Y incorporated on the Te sublattice (Y<sub>Te</sub>) (3-fold site) in rhombohedral As<sub>2</sub>Te<sub>3</sub> (1 in 21) was studied in SevenNet-l3i5+D3(BJ) (machine-learned potential), where its substitution energy E<sub>sub</sub> equals -1.86 eV.
Ag substituting for Li (site 1 of 2) in Li2ZnSnSe4 (Pc) (1 in 8) was studied in r2SCAN, where its substitution energy E<sub>sub</sub> equals 2.04 eV.
Within HSE06, P incorporated on the Te sublattice (P<sub>Te</sub>) in BiGaTe<sub>2</sub> (R-3m) (1 in 14) (remark: doubtful) is found to have a substitution energy E<sub>sub</sub> of 1.06 eV.
Al incorporated on the In sublattice (Al<sub>In</sub>) (12-fold site) in In<sub>6</sub>Pt<sub>4</sub>Ba (P-6m2) (1 in 18) was studied in HSE06, where its substitution energy E<sub>sub</sub> equals -0.21 eV.
Within PBEsol, Cl incorporated on the B sublattice (Cl<sub>B</sub>) in Rh<sub>3</sub>YB<sub>2</sub> (P6/mmm) (1 in 12) is found to have a substitution energy E<sub>sub</sub> of 2.04 eV.
Within LDA, Mn incorporated on the Ta sublattice (Mn<sub>Ta</sub>) in L12 Ir<sub>3</sub>Ta (Pm-3m) (1 in 8) (remark: doubtful: it includes the strain energy of another functional's geometry) is found to have a substitution energy E<sub>sub</sub> of 2.92 eV.
Cu incorporated on the Ge sublattice (Cu<sub>Ge</sub>) in chalcopyrite MgGeAs<sub>2</sub> (1 in 10) was studied in r2SCAN, where its substitution energy E<sub>sub</sub> equals 2.21 eV.
Within PBEsol, Sn substituting for Al (next to 1 C and 3 N) in Al8C3N4 (R-3m) (1 in 24) (remark: doubtful) is found to have a substitution energy E<sub>sub</sub> of 2.67 eV.
Within PET-OMat-S (machine-learned potential), Cu substituting for Fe in FeCo4Ga3 (P4/mmm) (1 in 4) is found to have a substitution energy E<sub>sub</sub> of 0.64 eV.
Within HSE06, Ni incorporated on the Fe sublattice (Ni<sub>Fe</sub>) in ZnFeY<sub>2</sub>C (P4/mmm) (1 in 6) is found to have a substitution energy E<sub>sub</sub> of -1.50 eV.
Ga substituting for Al (site 2 of 2) in Sr3LaTaAl3O12 (Amm2) (1 in 6) was studied in HSE06, where its substitution energy E<sub>sub</sub> equals 3.21 eV.
P incorporated on the O sublattice (P<sub>O</sub>) in InPtBa<sub>2</sub>O<sub>6</sub> (Fm-3m) (1 in 24) was studied in HSE06 (remark: doubtful: it includes the strain energy of another functional's geometry), where its substitution energy E<sub>sub</sub> equals 4.07 eV.
Zn incorporated on the Al sublattice (Zn<sub>Al</sub>) in AlIn<sub>2</sub>Sc<sub>5</sub> (Fmmm) (1 in 4) was studied in MACE-MPA-0 (machine-learned potential) (remark: doubtful: it relaxed to a cell whose proportions differ from the given one's by over 8%), where its substitution energy E<sub>sub</sub> equals 0.53 eV.
Within vdW-DF3-opt1, Bi incorporated on the Te sublattice (Bi<sub>Te</sub>) (4-fold site) in Sc<sub>2</sub>Te<sub>3</sub> (P-1) (1 in 18) (remark: doubtful: it includes the strain energy of another functional's geometry) is found to have a substitution energy E<sub>sub</sub> of 1.86 eV.
Within r2SCAN, C incorporated on the N sublattice (C<sub>N</sub>) (site 2 of 3) in VNb<sub>4</sub>N<sub>5</sub> (P-6m2) (1 in 20) is found to have a substitution energy E<sub>sub</sub> of 1.91 eV.
Within rMS-RPBEl, P substituting for O in RaB2SnO6 (R-3) (1 in 18) (remark: doubtful: it includes the strain energy of another functional's geometry) is found to have a substitution energy E<sub>sub</sub> of 5.66 eV.
Within PET-OMat-S (machine-learned potential), Li substituting for Zn in Mg2ZnBN3 (P63/mmc) (1 in 6) is found to have a substitution energy E<sub>sub</sub> of 0.25 eV.
Within r²SCAN-L, Te incorporated on the S sublattice (Te<sub>S</sub>) in Sc<sub>2</sub>SbS (R-3m) (1 in 7) (remark: doubtful: it includes the strain energy of another functional's geometry) is found to have a substitution energy E<sub>sub</sub> of 1.59 eV.
O incorporated on the F sublattice (O<sub>F</sub>) in a sheet of CuF<sub>3</sub> (1 in 24) was studied in PBEsol, where its substitution energy E<sub>sub</sub> equals 2.63 eV.
Within mBEEF, Cl incorporated on the C sublattice (Cl<sub>C</sub>) in In<sub>2</sub>La<sub>6</sub>CO (Fm-3m) (1 in 4) (remark: doubtful: it includes the strain energy of another functional's geometry) is found to have a substitution energy E<sub>sub</sub> of -1.66 eV.
Within r2SCAN, V substituting for Si in orthorhombic Ba2SiO4 (Pnma) (1 in 4) is found to have a substitution energy E<sub>sub</sub> of 2.04 eV.
S incorporated on the O sublattice (S<sub>O</sub>) (next to 2 Ca, 1 La and 1 Nb) in NbLaCa<sub>2</sub>O<sub>6</sub> (R3) (1 in 18) was studied in r2SCAN, where its substitution energy E<sub>sub</sub> equals 2.93 eV.
B incorporated on the C sublattice (B<sub>C</sub>) (next to 4 Ge) in Ge<sub>6</sub>Si<sub>5</sub>C<sub>3</sub> (Cm) (1 in 6) was studied in HSE06, where its substitution energy E<sub>sub</sub> equals -1.01 eV.
Within BEEF-vdW, Cu incorporated on the Ni sublattice (Cu<sub>Ni</sub>) in NiRh<sub>2</sub>Ti (P4/mmm) (1 in 8) is found to have a substitution energy E<sub>sub</sub> of 0.27 eV.